Ba₄GeBr₁₀ (I4/m) by GAM => ΔE_f -1.88 eV per atom
CoNi3Ag4 (R3m) by MACE-MPA-0 (machine-learned potential) => ΔE_f 0.29 eV per atom
MnCoAl2 (P4/mmm) by HSE06 (remark: doubtful) => ΔE_f -0.20 eV per atom
Ti₂RuNiAs₂ (I4̄2d) by HSE06 => ΔE_f -0.91 eV per atom
Ni₃GeS₄ (Pmm2) by SevenNet-l3i5 (machine-learned potential) => ΔE_f -0.32 eV per atom
PbCdSn2S4 (Imma) by AM05 (remark: doubtful: it includes the strain energy of another functional's geometry) => ΔE_f -0.45 eV per atom
Cr₃Co₄Si (I4/mmm) by PET-OMat-S (machine-learned potential) => ΔE_f -0.08 eV per atom
Ti3VSe8 (P-3m1) by r²SCAN+rVV10 => ΔE_f -1.19 eV per atom
CuZnTe₂ (P3m1) by PBEsol => ΔE_f -0.16 eV per atom
Mn₂IrAl₂B₂ (Cmmm) by r2SCAN (remark: doubtful: it includes the strain energy of another functional's geometry) => ΔE_f -0.55 eV per atom
BaCa₂Cu₂Al₂ (R3̄m) by PBEsol => ΔE_f -0.11 eV per atom
Sc₂Au (I4/mmm) by PBEsol => ΔE_f -0.50 eV per atom